Task: estimate the optB88-vdW result for a sheet of NbSSe [R3m] (2 layers) (remark: doubtful).
Answer: work function 5.89 eV